{"compound": "NiSiTeO6", "space_group": "P312", "method": "hybrid DFT (HSE06)", "theoretical direct gap Eg^dir [eV]": 5.25, "calculated density [g/cm³]": 5.70, "E_hull (compound itself excluded from the hull) [meV/atom]": 77}
{"compound": "AlPt4Ti4Ge3", "space_group": "P-43m", "method": "DFT (r2SCAN)", "net spin moment [Bohr magnetons per atom]": 0.06}